r²SCAN+rVV10 run on Sn ad-cluster of 6 atoms on Ir(111), most stable three-dimensional or standing geometry finished: closest Sn···Sn contact within the cluster = 2.92 Å, minimum distance to surface Ir atoms = 2.57 Å, cluster net charge from Bader analysis = 2.67 e, cluster net spin magnetic moment from Hirshfeld analysis = 0.0 μB, adhesion energy from a single-point free-cluster reference at the supported geometry (positive if bound) = 16.56 eV
hybrid DFT (HSE06) run on o-hafnium oxide in Pca2_1, Ti-O pair (Ti_Hf–O_i), charge -1, spin 1/2, about C1 symmetry, nucleus: Hf with 8 O at 2.05 to 2.39 Å, 4.37 Å from the atom with the most spin (remark: this charge is never the stable one; the electron may be partly the host's own; the isotropic part lacks core polarization) finished: ¹⁷⁷Hf HFC principal value Aii (lowest in magnitude) = -1.85 MHz, ¹⁷⁷Hf A-tensor eigenvalue of intermediate magnitude = -1.87 MHz, hafnium-177 hyperfine interaction tensor eigenvalue farthest from zero = 5.56 MHz